At the DFT-PBEsol level, a LiMnIrO<sub>6</sub>(11-20) slab (space group P312) (t<sub>film</sub> = 10.0 Å) (remark: doubtful) shows a total magnetic moment per atom of 0.1 μ_B/atom.

At the HISS level, the (0001) surface of Co (space group P6/mmm) (3.2 Å film) (remark: doubtful: the cells may be in different spin or electronic states, so their differences needn't come from the stated change) shows a total magnetic moment per atom of 2.0 μ_B/atom.